Simulation summary

[r2SCAN] AuSnBi (Cm), on the lattice of InSnBi: calculated bandgap energy = 0.00 eV
[PET-MAD-S 1.6 (machine-learned potential)] SnGeP2 (#122): elastic constant C11 = 90.86 GPa, elastic constant C12 = 51.47 GPa, elastic constant C13 = 24.12 GPa, elastic constant C33 = 46.71 GPa, elastic constant C44 = 18.41 GPa
[DSH] Na2SeS (#186), +0.8% (10-10) biaxial strain: calculated bandgap energy = 2.51 eV
[r2SCAN] PtNi4Al5 (#83), -1% (001) biaxial strain: strain perpendicular to the (001) plane = 1.588 %
[PBEsol+DMFT] MnPt9Au2 (#123): maximum long-time d-shell magnetic moment in the paramagnetic phase = 4.019 μ_B, maximum short-time (τ = 0) d-shell moment = 4.122 μ_B
[SevenNet-l3i5 (machine-learned potential)] CaLa2O4 (#63): lowest Γ-point phonon frequency excluding acoustic modes (imaginary reported as negative) = -79.45 1/cm
[PBEsol+SOC] Sc2Nb2Fe2SiGe3 (#8): N(E) within ~0.2 eV of E_F = 0.709 states/eV per atom
[GFN1-xTB (tight binding)] RuIr8 (I4/mmm): volume = 15.1 A^3/atom
[PET-OMat-S (machine-learned potential)] Ir3Te4 (#166), +1.6% (11-20) biaxial strain: volume = 24.4 A^3/atom
[HISS] Fe4ZnGa3 (#166), under uniaxial strain of -2.4% in the [1-100] direction, other dimensions fixed: N(E) within ~0.2 eV of E_F = 0.194 states/eV per atom, DOS spin polarization near E_F = -13.95 %, highest spin moment of any atom = 2.692 μ_B
[PBEsol] BaCaBiBr (#166): calculated E_g^dir = 1.922 eV
[r2SCAN] CoPtNi6Si8 (#6): enthalpy of formation = -0.50 eV/atom